PdCo2PtSn2 [P3m1] by GGA-PBEsol (remark: without LO-TO splitting) => highest-frequency Γ mode without LO–TO splitting 223 1/cm
CuAg3Zn2Si2S8 [P1, triclinic] by r²SCAN => hole conductivity effective mass (directional harmonic mean) 0.905 m₀